{"compound": "orthorhombic Rh6 Ti5 V1", "space_group": "#71", "method": "r²SCAN", "Ti 3d PDOS per atom integrated over occupied states": 2.8, "band center ε_3d − EF of occupied Ti states [eV]": -2.63, "V 3d PDOS per atom integrated over occupied states": 3.8, "band center ε_3d − EF of occupied V states [eV]": -1.83, "Rh 4d PDOS per atom integrated over occupied states": 8.3, "band center ε_4d − EF of occupied Rh states [eV]": -3.36}
{"compound": "tetragonal Mn1 Mo1 O6 Ti1", "space_group": "#102", "method": "r2SCAN+U", "O 2p PDOS per atom integrated over occupied states": 4.9, "O 2p-band center vs. VBM (occupied states) [eV]": -3.69}
{"compound": "Ca2Os2Ge2C", "space_group": "C2/m", "method": "r²SCAN", "C 2p PDOS per atom integrated over occupied states": 3.3, "band center ε_2p − EF of occupied C states [eV]": -4.48}
{"compound": "Y3Zn8In", "space_group": "R3m", "method": "r²SCAN", "Y 4d PDOS per atom integrated over occupied states": 2.7, "band center ε_4d − EF of occupied Y states [eV]": -2.13, "Zn 3d PDOS per atom integrated over occupied states": 10, "band center ε_3d − EF of occupied Zn states [eV]": -7.58, "In 5s PDOS per atom integrated over occupied states": 1.4, "band center ε_5s − EF of occupied In states [eV]": -5.97}